At the r2SCAN+rVV10 level, a single Mo adatom on Mg(0001) shows a d_min(adatom–Mg) at the saddle point of the lowest-energy hopping path of 2.86 Å, a vertical distance above the clean surface's outermost atom at the saddle of the minimum-barrier hop of 2.04 Å and an abs(μ_spin) on the adatom (Hirshfeld, easiest-hop saddle) of 4.58 Bohr magnetons.